First-principles data

crystal, system, functional, Si(central)–N(leaving) Wiberg index, IAO charge on the central Si atom [e], net atomic charge of the leaving N from IAO population analysis [e], Wiberg bond index of the newly formed Si–O bond
third intermediate in the aqueous cleavage of the Si-N bond of Si(NHSiH3)2F-NHSiH3 (a cluster model of silicon nitride) by water (helped by NH4⁺), "3 further explicit waters, etchant at 1 mol/L, associative path; at this point: adduct", ωB97M-V/SMD//B3LYP-D4, 0.81, 1.79, -1.17, 0.45